Simulation summary

PBEsol+DMFT run on monoclinic Zr4Nb2Fe3Zn3 (C2/m, #12) finished: largest long-lived d-shell local moment in the paramagnetic state = 0.969 Bohr magnetons, largest instantaneous d-shell moment m_inst = 1.937 Bohr magnetons, quasiparticle mass renormalisation = 2.075
PBEsol+DMFT run on orthorhombic Ru5Ir6Co (Immm, #71) finished: largest long-lived d-shell local moment in the paramagnetic state = 0.491 Bohr magnetons, largest instantaneous d-shell moment m_inst = 1.598 Bohr magnetons, quasiparticle mass renormalisation = 1.230
PBEsol+DMFT run on cubic perovskite BaMoO3 finished: largest long-lived d-shell local moment in the paramagnetic state = 0.493 Bohr magnetons, largest instantaneous d-shell moment m_inst = 1.790 Bohr magnetons
PBEsol+DMFT run on Hf4Ir4Co2Ni2Al3Ga (Fmm2) finished: largest long-lived d-shell local moment in the paramagnetic state = 0.746 Bohr magnetons, largest instantaneous d-shell moment m_inst = 1.552 Bohr magnetons, quasiparticle mass renormalisation = 1.868
PBEsol+DMFT run on (10-10) hexagonal Co5Al surface (P-62m, #189), 11.2 Å thick film finished: largest long-lived d-shell local moment in the paramagnetic state = 1.118 Bohr magnetons, largest instantaneous d-shell moment m_inst = 1.677 Bohr magnetons, quasiparticle mass renormalisation = 2.590
PBEsol+DMFT run on TaMo2CrN2 (P4mm), C substituting for N (next to 4 Cr, 1 Mo and 1 Ta), 1 in 8 finished: largest long-lived d-shell local moment in the paramagnetic state = 2.339 Bohr magnetons, largest instantaneous d-shell moment m_inst = 2.841 Bohr magnetons
PBEsol+DMFT run on trigonal TiMo3C2N2 (P3m1, #156) finished: largest long-lived d-shell local moment in the paramagnetic state = 0.196 Bohr magnetons, largest instantaneous d-shell moment m_inst = 1.729 Bohr magnetons
PBEsol+DMFT run on (010) triclinic V2Se3 surface (P-1, #2), 13.2 Å thick film (remark: not the ground state) finished: largest long-lived d-shell local moment in the paramagnetic state = 2.353 Bohr magnetons, largest instantaneous d-shell moment m_inst = 2.683 Bohr magnetons